We ran PBEsol on rescaled r2SCAN geometries on the V_Ta–F complex in Ta5N6 (P63/mcm) (lowest in energy of the symmetry-distinct Ta sites, F coordination: 2 Ta + 4 N) (remark: not checked against measurements; the real crystal is probably full of vacancies, unlike this ideal one; includes the vacancy's move to another kind of site; a site further from the vacancy may bind it more) and found that its vacancy trapping energy of interstitial fluorine neglecting zero-point energy (positive when trapping is favorable) is 0.38 eV and its F–vacancy binding energy (relative to interstitial F, positive for attraction, with r2SCAN ZPE correction) is 0.36 eV.

We ran r2SCAN+rVV10 on rescaled r2SCAN geometries on F trapped at a vacancy of Ta in Ta2C (P-3m1) (F next to 3 Ta) (remark: not checked against measurements) and found that its vacancy trapping energy of interstitial fluorine neglecting zero-point energy (positive when trapping is favorable) is 2.90 eV and its F–vacancy binding energy (relative to interstitial F, positive for attraction, with r2SCAN ZPE correction) is 2.94 eV.

We ran PBEsol on rescaled r2SCAN geometries on F trapped at a vacancy of Hf in HfB2 (P6/mmm) (F next to 6 B and 2 Hf) (remark: not checked against measurements) and found that its vacancy trapping energy of interstitial fluorine neglecting zero-point energy (positive when trapping is favorable) is 3.24 eV and its F–vacancy binding energy (relative to interstitial F, positive for attraction, with r2SCAN ZPE correction) is 3.28 eV.